## PbCd6O8 in Fm-3m, neutral Cd vacancy
r²SCAN with the RPA's correction results
RPA-corrected cadmium vacancy formation energy: 5.26 eV